First-principles data

At the r²SCAN+rVV10 level, Ni7Ag (P4/mmm) shows a net moment of 0.61 μB/atom.

At the PBEsol+DMFT level, ZrCoNiSi2 (I-4m2) shows a largest lasting moment of a d shell in the paramagnet of 0.389 μB, a largest instantaneous moment of a d shell of 1.379 μB and a mass enhancement of the quasiparticles of 1.476.

According to r²SCAN+D3(BJ), HfTi2S6 (R-3) (remark: without LO-TO splitting) has a top optical phonon of 357 cm-1.

According to vdW-DF-cx, CsYSTe (R3m) has an energy of formation of -1.71 eV/atom.

At the TM level, Pd4ZnCuAl2 (Cmmm) shows a density of states within about 0.4 eV of the Fermi level of 0.322 states/eV per atom and an energy of mixing from Pd2CuAl and Pd2ZnAl in the I4/mmm structure of 2.282 meV/atom.

At the MS-B86bl level, MgScGa2 (P4/mmm) shows a density of states within about 0.2 eV of the Fermi level of 0.327 states/eV per atom.

According to rVV10, AlSnTe3 (P-31m) (remark: without LO-TO splitting) has a top optical phonon of 249 cm-1.

According to PET-OMAD-S (machine-learned potential), AlZnZr2 (Cmmm) (remark: without LO-TO splitting) has a top optical phonon of 324 cm-1.

According to GGA-PBEsol, Sr6SnPbNF (F-43m) has an energy of formation of -1.21 eV/atom.

According to DD-PBE0, orthorhombic LaGaO3 (Pnma) (+2.4% shear strain between [100] and [010]) has a theoretical band gap of 5.86 eV. Measurements on unstrained LaGaO3 (orthorhombic perovskite, Pnma) find a band gap of 4.4 eV.

According to r²SCAN, W3VN4 (Amm2) has an energy of formation of -0.51 eV/atom.

According to LDA, Ti2Ta2CN3 (Pm) (keeping the Ta2W2CN3 lattice) has a density of states within about 0.2 eV of the Fermi level of 0.728 states/eV per atom and a largest spin moment on one atom of 0.000 μB.

According to r²SCAN, L21 SnCuRh2 has a density of states within about 0.2 eV of the Fermi level of 0.383 states/eV per atom, a mean Fermi velocity of 5.392 10⁵ m/s, a Drude plasma energy (mean over directions) of 5.095 eV and a resistivity times mean free path, ρλ (mean over directions) of 13.41 10⁻¹⁶ Ω m².

According to HSE12s, half-Heusler AlLiGe has a theoretical band gap of 0.37 eV.

At the r²SCAN level, AlB2N3 (I-4m2) (-0.5% biaxial strain in the (001) plane) shows an energy relative to the unstrained cell of 0.850 meV/atom and a mean in-plane stress, positive in tension of -3.261 GPa.

According to LDA, AuNb2C (P6_3/mmc) has a density of states within about 0.2 eV of the Fermi level of 0.509 states/eV per atom.

At the GGA-PBEsol level, thallium phosphide (TlP) (I4/m) (pressure: 1 GPa) shows a theoretical band gap of 0.00 eV.

At the MACE-MPA-0 (machine-learned potential) level, HfSiS4 (I4_1/amd) (remark: without LO-TO splitting) shows a top optical phonon of 521 cm-1.

At the r²SCAN level, ordered PtTa0.75Nb0.25 (I4/mmm) (keeping the Pt4NbV3 lattice) shows a lowest optical phonon at the zone centre (negative if imaginary) of 96.88 cm⁻¹.

According to optB88-vdW, InRbS2 (I4/mcm) has an energy of formation of -1.18 eV/atom.

According to LDA, stannite ZnCu2SiTe4 (I-42m) has a theoretical band gap of 0.18 eV. In the lab, it shows a band gap of 1.47 eV (stannite, 300 K, direct).

At the HSE06 level, ordered Ba0.5Sr0.5CdSi0.75Ge0.25 (I4mm) shows a theoretical band gap of 0.00 eV.

At the r²SCAN level, AlGa2N3 (I-4m2) (pressure: 2.5 GPa) shows a change in volume of -1.187 %.

At the r²SCAN level, TaZrSi (Fmmm) shows a volume of 17.4 Å³/atom.